{"formula": "monoclinic BiLaBa2O6", "sg": "C2/m, #12", "case": "(11-1) face, terminated by O over LaBiO2, from the bulk band edges", "xc": "HSE06", "IP [eV]": 5.73}
{"formula": "tetragonal Hg2AgBSe4", "sg": "I-4, #82", "case": "(102) face, terminated by Se over AgHg2BSe2, from the bulk band edges", "xc": "HSE06", "IP [eV]": 5.73}